Calculated properties

formula	space group	case	theory	result
monoclinic silver carbonate	-	-	DFT (PBEsol)	elastic-constant Debye temperature T<sub>D</sub> 246.0 K
gadolinium bismuth oxide (Gd<sub>2</sub>BiO<sub>2</sub>)	I4/mmm, no. 139	-0.5% [001] uniaxial strain	MACE-MPA-0 (machine-learned potential)	cell volume per atom 21.1 A^3/atom
barium cadmium lanthanum oxide (BaCdLa<sub>2</sub>O<sub>5</sub>)	Immm, no. 71	-	OFR2	calculated minimum direct energy gap 2.726 eV
WReS<sub>3</sub>Te	P3m1, no. 156	+3.38% shear, axes [0001] and [1-100]	HSE06+D3(BJ)	calculated E<sub>g</sub> 0.00 eV